{"formula": "Bi2O2Se", "sg": "I4/mmm", "case": "Bi-site Zn, on 1 of 10 sublattice sites", "xc": "r2SCAN+D4", "remark": "doubtful", "net magnetic moment of the simulation cell (spin only) [μ_B]": 1}
{"formula": "TaCo4Ag", "sg": "F-43m", "case": "Ag-site Cu, on 1 of 4 sublattice sites", "xc": "LDA", "remark": "doubtful", "net magnetic moment of the simulation cell (spin only) [μ_B]": 5.274}
{"formula": "MgZn5Te6", "sg": "P3m1", "case": "Zn-site Au (site 2 of 5), on 1 of 15 sublattice sites", "xc": "PBEsol", "remark": "doubtful", "net magnetic moment of the simulation cell (spin only) [μ_B]": 0.208, "maximum local spin moment [μ_B]": 0.028}
{"formula": "ZrTi3Se8", "case": "neutral vacancy on the Se sublattice (next to 2 Ti and 1 Zr) in a sheet, supercell of 36 atoms", "xc": "SCAN+rVV10", "remark": "doubtful: the moment doesn't fit the electron count, so bands are partly filled on this k-mesh", "net magnetic moment of the simulation cell (spin only) [μ_B]": 1.006, "maximum local spin moment [μ_B]": 0.265}
{"formula": "BiI", "sg": "P-1", "case": "neutral I vacancy (site 3 of 4), 32-atom cell", "xc": "r2SCAN+D3(BJ)", "net magnetic moment of the simulation cell (spin only) [μ_B]": 1, "maximum local spin moment [μ_B]": 0.408}
{"formula": "Ba6S5Te", "sg": "C2/m", "case": "Te-site Bi, on 1 of 4 sublattice sites", "xc": "EV93", "net magnetic moment of the simulation cell (spin only) [μ_B]": 1.005}
{"formula": "Mg2HfSnO6", "sg": "R3", "case": "neutral vacancy on the Hf sublattice, supercell of 40 atoms", "xc": "r2SCAN+rVV10", "net magnetic moment of the simulation cell (spin only) [μ_B]": 4, "maximum local spin moment [μ_B]": 0.733}
{"formula": "NaFeSO4F", "sg": "P-1", "case": "O-site H (site 4 of 4), on 1 of 16 sublattice sites", "xc": "PBEsol", "remark": "doubtful: the cell isn't fully relaxed", "net magnetic moment of the simulation cell (spin only) [μ_B]": 1.366, "maximum local spin moment [μ_B]": 3.454}
{"formula": "Mg4CuO5", "sg": "I4/mmm", "case": "Cu-site Bi, on 1 of 5 sublattice sites", "xc": "HSE06", "net magnetic moment of the simulation cell (spin only) [μ_B]": 3, "maximum local spin moment [μ_B]": 0.561}
{"formula": "Mg3BN3", "sg": "P4/mmm", "case": "Na substituting for Mg (5-fold site), 1 in 24", "xc": "r²SCAN", "remark": "doubtful", "net magnetic moment of the simulation cell (spin only) [μ_B]": 1}
{"formula": "Ba2LaRuO6", "sg": "R-3", "case": "Zn substituting for Ru, 1 in 4", "xc": "HSE06", "remark": "not the ground state; doubtful", "net magnetic moment of the simulation cell (spin only) [μ_B]": 8}
{"formula": "Ca2AsI", "sg": "P3m1", "case": "As-site Sn, x_Sn = 11.1%", "xc": "r²SCAN", "net magnetic moment of the simulation cell (spin only) [μ_B]": 0.999, "maximum local spin moment [μ_B]": 0.289}
{"formula": "double perovskite Ca2OsInO6", "case": "neutral Ca-on-In antisite defect, supercell of 40 atoms", "xc": "PBEsol", "remark": "not the ground state", "net magnetic moment of the simulation cell (spin only) [μ_B]": 11, "maximum local spin moment [μ_B]": 1.374}
{"formula": "γ-WO3", "case": "W-site Mg (site 1 of 2), on 1 of 8 sublattice sites", "xc": "DD-r2SCANH", "net magnetic moment of the simulation cell (spin only) [μ_B]": 4, "maximum local spin moment [μ_B]": 0.955}
{"formula": "Rb2CuVS4", "sg": "Fddd", "case": "vanadium-site Sn, on 1 of 4 sublattice sites", "xc": "SOGGA", "net magnetic moment of the simulation cell (spin only) [μ_B]": 0.960, "maximum local spin moment [μ_B]": 0.146}
{"formula": "LiF", "case": "neutral vacancy on the Li sublattice, supercell of 32 atoms", "xc": "PBEsol", "net magnetic moment of the simulation cell (spin only) [μ_B]": 1, "maximum local spin moment [μ_B]": 0.083}
{"formula": "CrPO5", "case": "P-site S in a sheet, on 1 of 4 sublattice sites", "xc": "PBEsol", "net magnetic moment of the simulation cell (spin only) [μ_B]": 5, "maximum local spin moment [μ_B]": 0.955}
{"formula": "tetragonal SiS2", "sg": "I-42d", "case": "Nb substituting for Si, 1 in 8", "xc": "r²SCAN", "net magnetic moment of the simulation cell (spin only) [μ_B]": 1, "maximum local spin moment [μ_B]": 0.603}
{"formula": "Sr2GeO4", "sg": "P2_1/c", "case": "Sr-site In (8-fold site), on 1 of 8 sublattice sites", "xc": "PBEsol", "remark": "doubtful", "net magnetic moment of the simulation cell (spin only) [μ_B]": 0.321, "maximum local spin moment [μ_B]": 0.076}
{"formula": "MgCd4Zn3O8", "sg": "P3m1", "case": "neutral vacancy on the Zn sublattice (site 1 of 3), supercell of 48 atoms", "xc": "HISS", "net magnetic moment of the simulation cell (spin only) [μ_B]": 2, "maximum local spin moment [μ_B]": 0.833}
{"formula": "CuRhF6", "sg": "P-31c", "case": "neutral Rh-on-Cu antisite defect, supercell of 48 atoms", "xc": "r2SCAN+D3(BJ)-ATM", "net magnetic moment of the simulation cell (spin only) [μ_B]": 10, "maximum local spin moment [μ_B]": 0.996}
{"formula": "alpha-Ga2O3", "sg": "R-3c", "case": "Ga-site Li, on 1 of 16 sublattice sites", "xc": "LDA+U", "net magnetic moment of the simulation cell (spin only) [μ_B]": 2, "maximum local spin moment [μ_B]": 0.261}
{"formula": "1T-VS2", "sg": "P-3m1", "case": "Sn substituting for V, 1 in 9", "xc": "HSE06+D3(BJ)", "remark": "doubtful", "net magnetic moment of the simulation cell (spin only) [μ_B]": 8}
{"formula": "Co3AuN", "sg": "Pm-3m", "case": "Mn substituting for Au, 1 in 8", "xc": "HSE06", "net magnetic moment of the simulation cell (spin only) [μ_B]": 44.67, "maximum local spin moment [μ_B]": 4.081}